According to HSE06, substitutional Ni on the Mo site in freestanding 2H-MoSe2 monolayer (remark: such sites, shapes and spins missed their lab check) has a distance from the Ni atom to its nearest neighbour, Se (charge -2) of 2.30 Å and a Bader charge of the Ni atom (charge -2) of 0.38 e.

According to r2SCAN, the Ni interstitial (Ni_i) in sphalerite zinc selenide has a distance from the Ni atom to its nearest neighbour, Se (charge +2) of 2.42 Å and a distance from the Ni atom to its nearest neighbour, Se (charge +1) of 2.34 Å.